crystal  case  theory  remark  result
aqueous oxidation of the Si-Si bond of SiF-Si at a corner of a ten-atom cage cut from silicon and capped with H, as on a (111) face (a cluster model of silicon) by peracetic acid with HF  +3 explicit H2O, [preassociated etchant] = 1 M, stepwise oxidation  LC-ωPBE-D3(BJ)/SMD//B3LYP-D4  this method missed its lab check  ΔG(separated reactants → reactant complex) at 25 °C 19.9 kJ/mol; free energy of activation from the separated reactants to the first transition state at 25 °C (Si–O bond formation with 3 hydrogen transfers) 71.5 kJ/mol; relative Gibbs energy of the intermediate adduct (25 °C, separated reactants taken as zero) 67.9 kJ/mol; Gibbs free energy of TS2 (Si–O bond formation, Si–Si and O–O bond cleavage, 2 H transfers) relative to the separated reactants at 25 °C 102.2 kJ/mol; free energy of the product complex with respect to the isolated reactants at 25 °C -476.2 kJ/mol
H3O⁺-assisted cleavage of the Hf–O bond by HF in water for the HfF3-OHf(OH)3 cluster model of HfO2  explicit solvation by 3 extra waters, 1 molar etchant in preassociated form, bond from metal to entering group formed first  ωB97M-V/SMD//B3LYP-D4  this method missed its lab check; a structure keeps a stray imaginary mode; includes the metal's uptake of water; the metal may hold too few waters; forms with a further bridge, which can be much lower, were left out  ΔG(separated reactants → reactant complex) at 25 °C -167.1 kJ/mol
the aqueous cleavage of the Si-Si bond of SiH2-Si on an edge of a ten-atom cage cut from silicon and capped with H, as on a (100) face (a cluster model of silicon) by HF  3 further explicit waters, etchant at 1 mol/L, associative path  ωB97M-V/C-PCM//B3LYP-D4  this method missed its lab check  ΔG(separated reactants → reactant complex) at 25 °C 34.8 kJ/mol; Gibbs free energy of the first intermediate (adduct) relative to the separated reactants at 25 °C 93.7 kJ/mol; free energy of intermediate 2, with the bond cleaved and a new group on the centre, relative to the isolated reactants at 25 °C 113.8 kJ/mol; free energy of the product complex with respect to the isolated reactants at 25 °C -21.7 kJ/mol
aqueous SiF3-N(CH3)2 + OH⁻ reaction (Si–N cleavage, SiCN cluster model)  explicit solvation by 3 further H2O, 1 mol dm⁻³ etchant, by an associative mechanism  r2SCAN-D4/SMD//B3LYP-D4  this method missed its lab check  ΔG(separated reactants → reactant complex) at 25 °C 32.0 kJ/mol; Gibbs free energy difference ΔG at 25 °C of transition state 1 (Si-O formation accompanied by H transfer) with respect to the sum of the isolated reactants 40.7 kJ/mol; Gibbs free energy of the first intermediate (adduct) relative to the separated reactants at 25 °C -51.3 kJ/mol; G_rel of the 2nd TS (H transfer, 25 °C, reference: reactants at infinite separation) -49.3 kJ/mol; Gibbs free energy of the second intermediate (adduct) relative to the separated reactants at 25 °C -64.4 kJ/mol; TS3 Gibbs energy vs. free reactants (2 H transfers, 25 °C) -62.5 kJ/mol
H3O⁺-assisted hydrolysis of SiF3–OSi(OH)3 (a cluster mimicking SiO2) at the Si–O bond in water  explicit solvation by 2 further H2O, 1 mol dm⁻³ etchant, by an associative mechanism  ωB97M-V/SMD//B3LYP-D4  this method missed its lab check; probably too high, as the hydronium must stay beside the bond  ΔG(separated reactants → reactant complex) at 25 °C 26.0 kJ/mol; Gibbs free energy change at 25 °C from the separated reactants to transition state 1 (Si-O bond-forming step) 46.3 kJ/mol; Gibbs free energy of the first intermediate (adduct) relative to the separated reactants at 25 °C 39.5 kJ/mol; Gibbs free energy change ΔG on going from the separated reactants to the second TS (Si–O bond formation) at 25 °C 67.2 kJ/mol; Gibbs free energy of the second intermediate (adduct) relative to the separated reactants at 25 °C 58.6 kJ/mol; ΔG(INT3, adduct) vs. separated reactants at 25 °C 54.9 kJ/mol
aqueous reaction of water with the SiGe model cluster GeH2(SiH3)-OH that breaks the Ge–O bond  3 additional explicit water molecules, pure water, associative mechanism  ωB97M-V/C-PCM//B3LYP-D4  this method missed its lab check  ΔG(separated reactants → reactant complex) at 25 °C 15.7 kJ/mol; relative Gibbs energy of the intermediate adduct (25 °C, separated reactants taken as zero) 107.6 kJ/mol; free energy of the product complex with respect to the isolated reactants at 25 °C 15.0 kJ/mol
NH3-assisted hydrolysis of the Si–H bond of the silicon cluster model Si(SiH3)(OH)2-H in aqueous solution  explicit solvation by 3 further H2O, 1 mol dm⁻³ etchant, by an associative mechanism  ωB97M-V/C-PCM//B3LYP-D4  this method missed its lab check  ΔG(separated reactants → reactant complex) at 25 °C 20.5 kJ/mol; Gibbs free energy difference ΔG at 25 °C of transition state 1 (Si-O formation accompanied by H transfer) with respect to the sum of the isolated reactants 49.1 kJ/mol; relative Gibbs energy of the intermediate adduct (25 °C, separated reactants taken as zero) 42.4 kJ/mol; ΔG‡ of TS2 (Si–H scission with H transfer, 25 °C) measured from the separated reactants 71.2 kJ/mol; free energy of the product complex with respect to the isolated reactants at 25 °C -64.6 kJ/mol
cleavage of the Si–Si bond in the Si cluster model Si(SiH3)F2-SiH3 by aqueous OH⁻  explicit solvation by 4 further H2O, 1 mol dm⁻³ etchant, by an associative mechanism  ωB97M-V/C-PCM//B3LYP-D4  this method missed its lab check  ΔG(separated reactants → reactant complex) at 25 °C 15.1 kJ/mol; free energy of activation from the separated reactants to the first transition state at 25 °C (Si–O bond formation with 2 hydrogen transfers) 25.4 kJ/mol; relative Gibbs energy of the intermediate adduct (25 °C, separated reactants taken as zero) -58.6 kJ/mol; ΔG‡ measured from the separated reactants at 25 °C (TS2: Si–Si scission and H transfer) -16.4 kJ/mol; free energy of the product complex with respect to the isolated reactants at 25 °C -172.0 kJ/mol
the aqueous cleavage of the Si-C bond of Si(OH)3-CH2SiH3 (a cluster model of SiC or SiCO) by HF with H3O⁺  3 further explicit waters, etchant at 1 mol/L, its parts already together, dissociative path  ωB97M-V/SMD//B3LYP-D4  this method missed its lab check  ΔG(separated reactants → reactant complex) at 25 °C 20.6 kJ/mol
Si-N bond-breaking reaction in wet etching of silicon nitride by aqueous H3PO4 plus H3O⁺ (cluster model Si(NHSiH3)2F-NHSiH3)  3 extra explicit H2O, [preassociated etchant] = 1 M, associative mechanism  ωB97M-V/SMD//B3LYP-D4  this method missed its lab check  ΔG(separated reactants → reactant complex) at 25 °C 19.5 kJ/mol; Gibbs free energy change at 25 °C from the separated reactants to transition state 1 (Si-O bond-forming step) 28.9 kJ/mol; relative Gibbs energy of the intermediate adduct (25 °C, separated reactants taken as zero) -1.6 kJ/mol; Gibbs free energy of TS2 (Si–N bond cleavage) relative to the separated reactants at 25 °C 11.5 kJ/mol
aqueous reaction of the OH⁻ ion with GeF3-NH2 (a model cluster for the oxidised surface of germanium nitride) that breaks the Ge–N bond  explicit solvation by 3 further H2O, 1 mol dm⁻³ etchant, by an associative mechanism  PBE0-D3(BJ)/SMD//B3LYP-D4  this method missed its lab check  ΔG(separated reactants → reactant complex) at 25 °C 28.9 kJ/mol; Gibbs free energy difference ΔG at 25 °C of transition state 1 (Ge-O formation accompanied by H transfer) with respect to the sum of the isolated reactants 35.2 kJ/mol; Gibbs free energy of the first intermediate (adduct) relative to the separated reactants at 25 °C -89.4 kJ/mol; Gibbs free energy of the second intermediate (adduct) relative to the separated reactants at 25 °C -57.7 kJ/mol; TS3 Gibbs energy vs. free reactants (2 H transfers, 25 °C) -59.7 kJ/mol; ΔG(INT3, adduct) vs. separated reactants at 25 °C -124.2 kJ/mol
aqueous Si-O bond cleavage of Si(OH)2F-OH by HF plus HCl  3 extra explicit H2O, [preassociated etchant] = 1 M, associative mechanism  PBE0-D3(BJ)/SMD//B3LYP-D4  this method missed its lab check  ΔG(separated reactants → reactant complex) at 25 °C 10.6 kJ/mol; Gibbs free energy difference ΔG at 25 °C of transition state 1 (Si-F formation accompanied by H transfer) with respect to the sum of the isolated reactants 46.4 kJ/mol; Gibbs free energy of the first intermediate (adduct) relative to the separated reactants at 25 °C 26.1 kJ/mol; Gibbs free energy of the second intermediate (adduct) relative to the separated reactants at 25 °C 14.6 kJ/mol; relative Gibbs energy of TS3 (Si-O scission, 25 °C, separated reactants = 0) 19.8 kJ/mol; free energy of the product complex with respect to the isolated reactants at 25 °C -9.1 kJ/mol
H3PO4-promoted aqueous-phase hydrolysis of the Si-Ge linkage in the SiH2(OH)-GeH3 cluster representing SiGe  extra explicit H2O: 3, etchant: 1 mol/L, pathway: direct, no adduct  r2SCAN-D4/SMD//B3LYP-D4  this method missed its lab check  ΔG(separated reactants → reactant complex) at 25 °C 13.8 kJ/mol; Gibbs energy of the first transition state relative to the separated reactants (Si-O forms, Si-Ge breaks and 2 H transfers, 25 °C) 92.9 kJ/mol; ΔG(INT) relative to isolated reactants (bond cleaved, new group on central atom, T = 25 °C) 63.8 kJ/mol; free energy of the product complex with respect to the isolated reactants at 25 °C -63.0 kJ/mol
aqueous cleavage of the Si-H bond of Si(OH)-H on an edge of a ten-atom cage cut from silicon and capped with H, as on a (100) face (a cluster model of silicon) by water (helped by NH3)  explicit solvation by 3 further H2O, 1 mol dm⁻³ etchant, by an associative mechanism  PBE0-D3(BJ)/SMD//B3LYP-D4  this method missed its lab check  ΔG(separated reactants → reactant complex) at 25 °C 5.4 kJ/mol; Gibbs free energy difference ΔG at 25 °C of transition state 1 (Si-O formation accompanied by H transfer) with respect to the sum of the isolated reactants 41.8 kJ/mol; Gibbs free energy of the first intermediate (adduct) relative to the separated reactants at 25 °C 35.7 kJ/mol; free energy of intermediate 2, with the bond cleaved and a new group on the centre, relative to the isolated reactants at 25 °C 45.5 kJ/mol; TS3 free energy referenced to the free reactants (H transfer, 25 °C) 44.7 kJ/mol; free energy of the product complex with respect to the isolated reactants at 25 °C -61.2 kJ/mol
aqueous-phase reaction of H3PO4 with the cyclic silicon nitride cluster SiF2NH(SiH2NH)3 that breaks the Si–N bond of SiF2-NH  explicit solvation by 3 further H2O, 1 mol dm⁻³ etchant, by an associative mechanism  ωB97M-V/C-PCM//B3LYP-D4  this method missed its lab check  ΔG(separated reactants → reactant complex) at 25 °C 29.7 kJ/mol; Gibbs free energy difference ΔG at 25 °C of transition state 1 (Si-O formation accompanied by H transfer) with respect to the sum of the isolated reactants 51.7 kJ/mol; Gibbs free energy of the first intermediate (adduct) relative to the separated reactants at 25 °C -5.0 kJ/mol; Gibbs free energy of the second intermediate (adduct) relative to the separated reactants at 25 °C 1.0 kJ/mol; Gibbs free energy of TS2 (Si–N bond cleavage) relative to the separated reactants at 25 °C 28.7 kJ/mol; free energy of the product complex with respect to the isolated reactants at 25 °C -26.0 kJ/mol
Si-O scission by HF2⁻(aq) in Si(OH)3-OSi(CH3)3 (silylated oxide/low-k cluster model)  explicit solvation by 3 further H2O, 1 mol dm⁻³ etchant, by an associative mechanism  ωB97M-V/SMD//B3LYP-D4  this method missed its lab check  ΔG(separated reactants → reactant complex) at 25 °C 7.9 kJ/mol; Gibbs free energy difference ΔG at 25 °C of transition state 1 (Si-F formation accompanied by H transfer) with respect to the sum of the isolated reactants 83.4 kJ/mol; relative Gibbs energy of the intermediate adduct (25 °C, separated reactants taken as zero) 42.8 kJ/mol; free energy of the product complex with respect to the isolated reactants at 25 °C 10.7 kJ/mol